Simulation summary

AgNbO3 perovskite, stress-free, space group P21/c, pseudocubic axes a ≤ b ≤ c; PBEsol on r2SCAN+rVV10 geometries (remark: not checked against measurements); mean Born effective charge Z*aa of O: -3.29 e; average O Born charge Z* parallel to b: -3.29 e; mean Born effective charge Z*cc of O: -3.08 e
Al-substituted anatase TiO2 with 2 Al on the Ti sublattice and 1 vacancy on the O sublattice per 12 f.u., one quasi-random cell, stress-free, space group P1, the ideal anatase cell's axes a ≤ b; PBEsol on r2SCAN+rVV10 geometries (remark: not checked against measurements); mean Born effective charge Z*aa of O: -2.94 e; average O Born charge Z* parallel to b: -2.67 e; mean Born effective charge Z*cc of O: -2.64 e
rutile-type TiO2 with 1 Sn substituted for Ti per 8 formula units, (001) film at +2% biaxial strain, space group P1, the ideal rutile cell's axes a ≤ b; PBEsol on r2SCAN+rVV10 geometries (remark: not checked against measurements); mean Born effective charge Z*aa of O: -2.76 e; average O Born charge Z* parallel to b: -2.77 e; mean Born effective charge Z*cc of O: -3.53 e
Ruddlesden–Popper (RP) compound Ba2TiO4, (001) film at 0% biaxial strain, space group Fmm2, the ideal Ruddlesden-Popper cell's axes a ≤ b; PBEsol on r2SCAN+rVV10 geometries (remark: not checked against measurements); mean Born effective charge Z*aa of O: -2.96 e; average O Born charge Z* parallel to b: -2.96 e; mean Born effective charge Z*cc of O: -2.67 e
rutile TiO2 with 1 Mg for Ti and 1 O vacancy in 8 formula units, lowest arrangement found, (110) film clamped to the lattice of IrO2, space group Cm, the ideal rutile cell's axes a ≤ b; PBEsol on r2SCAN+rVV10 geometries (remark: not checked against measurements; for one orientation of the dopants); mean Born effective charge Z*aa of O: -2.80 e; average O Born charge Z* parallel to b: -2.80 e; mean Born effective charge Z*cc of O: -2.98 e
Pb-doped rutile TiO2 with 1 Pb replacing Ti and 1 O vacancy per 12 formula units, lowest arrangement found, stress-free, space group Pm, the ideal rutile cell's axes a ≤ b; PBEsol on r2SCAN+rVV10 geometries (remark: not checked against measurements; the rutile cell is partly reconstructed; the rutile cell can't hold a distortion that may lower it); mean Born effective charge Z*aa of O: -2.89 e; average O Born charge Z* parallel to b: -2.89 e; mean Born effective charge Z*cc of O: -3.41 e
Ruddlesden–Popper (RP) compound Sr3Zr2O7, stress-free, space group Cmc21, the ideal Ruddlesden-Popper cell's axes a ≤ b; PBEsol on r2SCAN+rVV10 geometries (remark: not checked against measurements); mean Born effective charge Z*aa of O: -2.71 e; average O Born charge Z* parallel to b: -2.71 e; mean Born effective charge Z*cc of O: -2.64 e
Mg-doped rutile TiO2 with 1 Mg replacing Ti and 1 O vacancy per 8 formula units, lowest arrangement found, (110) film clamped to the lattice of RuO2, space group P1, the ideal rutile cell's axes a ≤ b; PBEsol on r2SCAN+rVV10 geometries (remark: not checked against measurements; for one orientation of the dopants); mean Born effective charge Z*aa of O: -2.79 e; average O Born charge Z* parallel to b: -2.82 e; mean Born effective charge Z*cc of O: -3.09 e